DFT results

* MgPd8Sb2 (Immm), (011) face: DFT (r2SCAN) surface formation energy 1.2 J m⁻²
* La2TmRu2 (I4/mmm), (001) surface: DFT (r2SCAN) surface formation energy 0.4 J m⁻²
* Ba2La5MgGa12 (R-3m): r²SCAN+rVV10 G 37 GPa, Young's modulus 89 GPa
* BaGeN2 (Cmce), carriers: electrons: HSE06 with spin-orbit coupling where it matters, at 300 K electron density-of-states effective mass (HSE06) 0.35 mₑ